Simulation summary

Ti2IrSi3 in P4/mmm by r²SCAN => volume 14.0 Å³/atom